{"formula": "SrPbZrTiO6", "sg": "I-4", "xc": "MACE-MPA-0 (machine-learned potential)", "volume [Å^3/atom]": 13.5}